Simulation summary

According to hybrid DFT (HSE06), Rb2ReBr2Cl4 (I4/mmm, No. 139) has a theoretical E_g^dir of 3.03 eV. According to DFT (r2SCAN), Ni3Zn2Al (P4/mmm) has a Fermi-level DOS projected onto Ni 3d orbitals (per eV per Ni atom) of 0.57, a Fermi-level DOS projected onto Zn 3d orbitals (per eV per Zn atom) of 0.010 and a Fermi-level DOS projected onto Al 3p orbitals (per eV per Al atom) of 0.27. According to r2SCAN+rVV10, Rb2KEuI6 (C2/m, No. 12) has a DOS at the Fermi level (SOC included) of 0.37 per eV per atom. According to r2SCAN+rVV10, KCdSbTe3 (P21/m, No. 11) has a minimum cadmium–tellurium bond distance d_min of 2.82 Å, a minimum antimony–tellurium bond distance d_min of 2.85 Å and a minimum potassium–tellurium bond distance d_min of 3.55 Å. According to r2SCAN shifted to the HSE06 gap, Ba7SrTi8O24 (I4mm, No. 107) has a long-wavelength limit of the optical refractive index n_∞ of 2.23, an electronic contribution to the dielectric constant of 4.96, a n at 589 nm of 2.31, a long-wavelength birefringence of 0.047, a birefringence (λ = 589 nm) of 0.069 and a ν_d of 20. According to r2SCAN+rVV10, Cs2TlIBr2 (I4/mmm, No. 139) has a heat of formation of -1.56 eV atom⁻¹. At the r2SCAN+rVV10 level, C11H9FN2O5 (P-1, No. 2) shows an energy above the ground-state hull of 202 meV per atom, an E_coh per atom of 5.16 eV atom⁻¹ and a ρ of 1.64 g/cc. At the r2SCAN + spin-orbit coupling level, HgH2S (C2/m, No. 12) shows a SOC-induced valence-band spin splitting of 0.00 meV, a valence-band spin-splitting coefficient α of 0.00 eV Å, an energy separation of the spin-split conduction bands of 0.00 meV and a conduction-band spin-splitting coefficient α of 0.00 eV Å. According to r2SCAN+rVV10, Ba3Sr2Ir (C2/c, No. 15) has a ħω_p of 1.57 eV, a v_F,rms of 2.29 ×10⁵ m/s, a bulk resistivity × electron mean free path of 48.9 ×10⁻¹⁶ Ω m², a minimum plasma frequency of 1.44 eV, an ω_p,max of 1.73 eV and a resistivity scaling figure of merit ρλ for the best axis of 41.1 ×10⁻¹⁶ Ω m². At the DFT (r2SCAN) level, Th3Si2 (P4/mbm, No. 127) shows an electric field gradient V_zz at Si of 2.03 ×10²¹ V/m² and an EFG asymmetry (Si) of 0.13. According to DFT (r2SCAN), CaLa2Au3 (P4/mmm, No. 123) has a bandgap calculated with spin–orbit coupling (SOC) of 0.00 eV. At the DFT (r2SCAN) level, Mg5PdAu4 (P4/mmm, No. 123) shows an average Bader volume per Mg atom of 5.6 Å3, an average Bader volume per Pd atom of 26.8 Å3 and an average Bader volume per Au atom of 29.1 Å3.